Calculated properties

Within revPBE, B6P (boron subphosphide) (R-3m) is found to have an electron effective mass of 0.38 m_e.

Within DFT (r2SCAN), ordered Mg0.4Cd0.6Te (R3m) (-2% uniaxial strain along [0001]) is found to have an electron effective mass of 0.13 m_e.